Computed values

Crystal	Symmetry	Case	Theory	Remark	Surface formation energy [J/m2]	observed
(1 1 0)-oriented AlAgLi<sub>2</sub> surface	F-43m, no. 216	slab thickness = 6.6 Å	GGA-PBEsol	-	0.98	-
α-quartz SiO2	P3221	(0001) surface, 16.3 Å film	r²SCAN	-	2.57	SiO2 (quartz, P3121): mean surface energy 0.78 J/m² (powder)
(1 0 0)-oriented CoIrGeSi surface	P2<sub>1</sub>, no. 4	slab thickness = 9.4 Å	MACE-MPA-0 (machine-learned potential)	-	1.25	-
(1 0 1)-oriented tetragonal tungsten disilicide surface	I4/mmm, no. 139	slab thickness = 12.0 Å	GGA-PBEsol	doubtful: it includes the strain energy of another functional's geometry	2.45	-
(11-20)-oriented AlGaAsSb surface	P3m1, no. 156	slab thickness = 8.4 Å	r²SCAN	doubtful: it includes the strain energy of another functional's geometry	0.51	-
ZnP<sub>2</sub>O<sub>6</sub> (zinc metaphosphate)	C2/c, no. 15	(0 0 1)-oriented surface, slab thickness = 9.5 Å	GGA-PBE	-	0.94	-
CuPt-ordered In2AsSb	R3m	(11-20) surface, 4.5 Å film	GGA-PBE	-	0.33	-
TaC (tantalum carbide)	F-43m, no. 216	(1 1 0)-oriented surface, slab thickness = 17.0 Å	GGA-PBEsol	-	2.45	TaC (phase not stated): mean surface energy 1.29 J/m² (1373 K)
(11-20)-oriented In<sub>2</sub>PSb surface	R-3m, no. 166	slab thickness = 8.0 Å	SevenNet-l3i5 (machine-learned potential)	-	0.35	-
(1 1 0)-oriented Zr<sub>2</sub>CN surface	P4/mmm, no. 123	slab thickness = 11.6 Å	GGA-PBE	-	1.45	-
(0001)-oriented AlCoO<sub>3</sub> surface	R-3, no. 148	slab thickness = 8.6 Å	GGA-PBEsol	-	1.54	-
(0 1 0)-oriented Cd<sub>3</sub>MgO<sub>4</sub> surface	Amm2, no. 38	slab thickness = 4.3 Å	GGA-PBEsol	-	2.13	-
AlTaO<sub>4</sub> (aluminum tantalate)	C2/m, no. 12	(0 0 1)-oriented surface, slab thickness = 6.1 Å	r²SCAN+D3(BJ)-ATM	-	1.04	-
(1 1 0)-oriented NiFe<sub>4</sub> surface	I4/m, no. 87	slab thickness = 13.3 Å	PET-OMat-S (machine-learned potential)	-	2.55	-
(0 1 0)-oriented HfZrSi<sub>2</sub> surface	P2<sub>1</sub>/m, no. 11	slab thickness = 5.6 Å	GGA-PBEsol	-	2.06	-
(0 0 1)-oriented Ti<sub>3</sub>Zr<sub>2</sub>N<sub>5</sub> surface	C2/m, no. 12	slab thickness = 19.5 Å	PET-MAD-S 1.6 (machine-learned potential)	-	2.01	-
naquite (iron monosilicide)	-	(0 0 1)-oriented surface, slab thickness = 8.8 Å	GGA-PBE	doubtful: it includes the strain energy of another functional's geometry	2.21	-
Li3Bi	P63/mmc	(0001) surface, 8.5 Å film	PET-OMat-S (machine-learned potential)	-	0.30	-
AuSe (gold monoselenide)	C2/m, no. 12	(0 1 0)-oriented surface, slab thickness = 3.7 Å	GGA-PBE	doubtful: it includes the strain energy of another functional's geometry	0.53	-
(0 1 0)-oriented NbTiHfN<sub>3</sub> surface	Imm2, no. 44	slab thickness = 8.7 Å	GGA-PBEsol	-	1.60	-
VCoB2	I-4m2	(100) surface, 4.4 Å film	GGA-PBEsol	-	4.07	-
TiSiO<sub>4</sub> (titanium orthosilicate)	Cmmm, no. 65	(1 0 0)-oriented surface, slab thickness = 12.5 Å	GGA-PBEsol	-	0.79	-
(11-20)-oriented CrNaSe<sub>2</sub> surface	R-3m, no. 166	slab thickness = 3.7 Å	r²SCAN	-	0.56	-
(0 1 0)-oriented RuY<sub>3</sub> surface	Pnma, no. 62	slab thickness = 4.5 Å	PET-OMat-S (machine-learned potential)	-	0.84	-
(10-10)-oriented wurtzite beryllium oxide surface	-	slab thickness = 9.3 Å	Tersoff (force field)	-	0.75	-
wurtzite ZnS	P63mc	(10-10) surface, 9.8 Å film	GGA-PBEsol	-	0.47	-
Sn2PbSi	R3m	(11-20) surface, 6.7 Å film	PBE+SOC	doubtful: it includes the strain energy of another functional's geometry	0.56	-
W2Mo	Cmme	(110) surface, 6.4 Å film	PET-MAD-S 1.6 (machine-learned potential)	-	3.63	-
(11-20)-oriented WSiC<sub>2</sub> surface	P3m1, no. 156	slab thickness = 6.2 Å	GGA-PBE	doubtful: it includes the strain energy of another functional's geometry	2.10	-
(0 1 0)-oriented CuAuSb surface	Pmm2, no. 25	slab thickness = 10.5 Å	GGA-PBEsol	-	0.72	-
(11-20)-oriented NiCo surface	R-3m, no. 166	slab thickness = 7.3 Å	MEAM (force field)	-	2.02	-
(0 1 0)-oriented MoHfP<sub>2</sub> surface	Imm2, no. 44	slab thickness = 6.8 Å	GGA-PBEsol	doubtful: it includes the strain energy of another functional's geometry	2.28	-